{"formula": "amorphous SiO2 film surface with an areal OH density of 4.1/nm²", "case": "tetrakis(dimethylamido)hafnium adsorbed on a full inhibitor layer of 1,3-dimethylimidazol-2-ylidene (bound by IMe + H* → C5H9N2*; 0.7 per nm²), supercell area of 1.45 nm²", "xc": "transition-state theory on HSE06-D3(BJ)//r2SCAN+rVV10", "remark": "not checked against measurements; one patch of a glass that a learned potential made; the slab has a lower form; with estimated vibrations", "Arrhenius desorption activation energy of the intact molecule at 250 °C [eV]": 1.20, "log10 k_des (k_des in s⁻¹) for desorption of the intact molecule at 150 °C": 7.9, "log10 k_des (k_des in s⁻¹) for desorption of the intact molecule at 250 °C": 10.7, "log10 k_des (k_des in s⁻¹) for desorption of the intact molecule at 350 °C": 12.5}
{"formula": "polar orthorhombic hafnium oxide", "sg": "Pca2_1", "case": "Mg_{Hf}-Si_{Hf} pair, charge-state-specific ground-state geometry", "xc": "HSE06", "remark": "the supercell may bias an open shell's anisotropy; not checked against measurements", "hydrostatic strain-induced shift in formation energy for charge state q = -3 at ΔV/V = -1.5%, with EF at the valence band maximum [meV]": 136, "hydrostatic strain-induced shift in formation energy for charge state q = -3 at ΔV/V = +1.5%, with EF at the valence band maximum [meV]": -143, "ΔE_form (-2% biaxial strain, (001) plane, q = -3, EF at VBM) [meV]": 91, "ΔE_form (+2% biaxial strain, (001) plane, q = -3, EF at VBM) [meV]": -313, "formation energy relative to the unstrained crystal at -1% strain under [100] uniaxial stress, charge -3, Fermi energy at the valence band edge [meV]": -24, "formation energy relative to the unstrained crystal at +1% strain under [100] uniaxial stress, charge -3, Fermi energy at the valence band edge [meV]": 10}
{"formula": "uncovered Pt(111) substrate", "case": "one impact of a neutral 14.3 eV Xe atom, incident angle 45° (0° = normal), undeflected path 0.89 Å from one Pt and 1.11 Å from a second, both in the top layer, sample at 0 K, depths referenced to the topmost host atom, negative outward", "xc": "r2SCAN molecular dynamics", "remark": "one trajectory, not a mean", "slab KE at t = 1.3 fs [eV]": 0.00, "slab KE at t = 16.5 fs [eV]": 0.00, "slab KE at t = 30.6 fs [eV]": 0.00, "slab KE at t = 44.8 fs [eV]": 0.00, "slab KE at t = 59 fs [eV]": 0.01, "slab KE at t = 73.7 fs [eV]": 0.10}
{"formula": "C2H4* → 2 CH2* on Si-terminated CoSi2(111)", "xc": "RPBE//rev-vdW-DF2", "remark": "the barrier may be too low, as DFT didn't follow the whole path", "barrier height from the adsorbed reactant to the transition state [eV]": 0.75, "energy of the activated complex relative to the reactant in the gas phase [eV]": 0.65}
{"formula": "ZnInGaO4", "sg": "R3m", "case": "K on In's site", "xc": "HSE06", "remark": "may be too deep; the host's gap may be too narrow", "(1−/0) acceptor level above the valence band [eV]": 0.21, "(1−/0) acceptor level below the conduction band [eV]": 2.83, "(2−/1−) double acceptor level above the valence band [eV]": 0.99, "(2−/1−) double acceptor level below the conduction band [eV]": 2.05}
{"formula": "H-covered Si(110) surface, apart from the reacting sites", "case": "reaction SiH3Cl(g) → SiH3* + Cl* (dissociative adsorption) at two bonded surface atoms (bare Si and bare Si), surface supercell of 1.25 nm²", "xc": "transition-state theory on r2SCAN+rVV10", "remark": "this method missed its lab check on barriers", "log k (base 10, s⁻¹) referenced to the adsorbed state, T = 800 °C": 11.2, "log k (base 10, s⁻¹) referenced to the adsorbed state, T = 1000 °C": 11.3}
{"formula": "reaction AlH(Me-amd)* → Al(Me-amd)* + H* on Ru(0001)", "case": "Me-amd: N,N'-dimethylacetamidinate", "xc": "harmonic transition-state theory on RPBE//rev-vdW-DF2", "decadic logarithm of the forward rate coefficient in s⁻¹ at 200 °C": -1.3, "decadic logarithm of the forward rate coefficient in s⁻¹ at 300 °C": 0.6, "decadic logarithm of the forward rate coefficient in s⁻¹ at 400 °C": 2.0}
{"formula": "the gas-phase dissociative electron attachment e⁻ + ZnMe2(OMe2) → ZnMe(OMe2)⁻ (as loosely held pieces) + CH3", "xc": "r2SCAN-D4//ωB97X-D3(BJ)", "remark": "not checked against measurements", "thermodynamic threshold energy at 0 K [eV]": 2.27}
{"formula": "HMe-amd adsorbed on Ir(111)", "case": "HMe-amd: N,N'-dimethylacetamidine", "xc": "RPBE//rev-vdW-DF2", "remark": "the same calculation in rev-vdW-DF2 missed its lab check", "Ead (negative = bound) [eV]": -0.35, "ΔE_form with CH4, NH3 and H2 gases as the energy reference [eV]": 4.97}
{"formula": "CuAu-I ordered In0.5Ga0.5As", "case": "La_{i} migration, an ordered alloy, path: the lowest for long-range travel within one plane, charge +3", "xc": "r²SCAN", "remark": "a rival form or path lies close; not checked against measurements", "minimum eigenvalue of ΔPij = Pij(saddle) − ⟨Pij(ground state)⟩, averaged over orientations, P being the elastic dipole tensor (positive for expansion) [eV]": -3.3, "middle eigenvalue of ΔP = P_saddle − ⟨P_ground state⟩, with ⟨ ⟩ the average over orientations (positive for lattice expansion) [eV]": -0.5, "highest principal value of the activation elastic dipole tensor (saddle point minus orientation-averaged ground state, positive for expansion) [eV]": 5.5}
{"formula": "gaseous [AlMe2F]2", "xc": "PBE0-D3(BJ)", "electric dipole moment [D]": 0.00, "E_HOMO [eV]": -7.71, "calculated E_LUMO − E_HOMO [eV]": 7.30, "zero-point vibrational energy (ZPVE) [kJ mol⁻¹]": 391.6, "S⦵(298 K) [J/(mol K)]": 476, "calculated harmonic wavenumber of the strongest IR absorption band [1/cm]": 719}
{"formula": "alpha-alumina", "case": "point defect Au_{i}", "xc": "DD-RSH-CAM", "remark": "the guest may have taken a host atom's site", "nearest-neighbour Au–O distance, charge state +5 [Å]": 1.93, "nearest-neighbour Au–O distance, charge state +4 [Å]": 1.95, "nearest-neighbour Au–O distance, charge state +3 [Å]": 2.02, "nearest-neighbour Au–O distance, charge state +2 [Å]": 2.02, "nearest-neighbour Au–O distance, charge state +1 [Å]": 2.03}
{"formula": "bare (110) face of molybdenum", "case": "reaction C6H6N* + H2O → aniline + OH* at a full inhibitor layer of aniline (bound by aniline → C6H6N* + ½ H2; 2.6 per nm²), 10 Pa gas pressure, 1.54 nm² cell", "xc": "transition-state theory on r2SCAN+rVV10", "remark": "this method missed its lab check on layers' densities and losses; the loss may only thin the layer", "base-10 logarithm of the per-site net rate in s⁻¹ at 150 °C, assuming no competing reactions": -17.9, "base-10 logarithm of the per-site net rate in s⁻¹ at 250 °C, assuming no competing reactions": -12.9, "base-10 logarithm of the per-site net rate in s⁻¹ at 350 °C, assuming no competing reactions": -9.6, "base-10 logarithm of the per-site net rate in s⁻¹ at 450 °C, assuming no competing reactions": -7.2}
{"formula": "PtAl", "sg": "P213", "case": "interstitial Pt", "xc": "GGA-PBEsol", "remark": "the same calculation in r2SCAN missed its lab check on diffusion in compounds", "activation energy for migration [eV]": 0.90, "diffusion activation energy Q, E_f + Em, stoichiometric composition at 300 °C [eV]": 5.05}
{"formula": "gaseous bis(1-dimethylamino-2-propoxo)nickel (Ni(dmap)2)", "case": "C atom (bonded to H, O and 2 C; one of 2 alike), free gas-phase molecule", "xc": "r2SCAN ΔSCF on r2SCAN+rVV10 geometries", "remark": "its lab check passed, but lacked some of these elements", "C 1s binding energy (referenced to the vacuum level, calibrated to one measured line) [eV]": 291.00, "C 1s chemical shift referenced to the carbon atom bonded to 4 H in the free CH4 molecule [eV]": 0.16, "initial-state part of BE(C 1s) − BE(1s of C bonded to 4 H in CH4 gas) [eV]": 1.36, "screening contribution to the C 1s binding energy shift with respect to C bound to 4 H atoms in gaseous CH4 [eV]": -1.20}
{"formula": "cation–anion co-doped tetragonal Hf0.5Zr0.5O2 (P42/nmc) with Nb on 12.5% of cation sites and N on 6.25% of anion sites", "case": "0 GPa, Hf14Zr14Nb4O60N4 quasirandom supercell, single configuration", "xc": "r²SCAN", "remark": "not checked against measurements", "shortest lattice parameter of the pseudocubic cell [Å]": 5.074, "second-longest pseudocubic lattice parameter [Å]": 5.076, "long-axis lattice parameter of the pseudocubic cell [Å]": 5.246}